DFT results

## titanium sulfide (TiS) in P-6m2, at 16 gigapascals
HSE results
N(E) within ~0.2 eV of EF: 0.093 states/eV per atom